formula  symmetry  theory  result
K2AgVCl6  I4/m  DFT-HSE06  calculated E_g^dir 2.90 eV
NaBaIrH6  F-43m  DFT-HSE06  calculated E_g^dir 4.58 eV; calculated E_gap with SO coupling 4.18 eV; calculated direct band gap with SOC 4.27 eV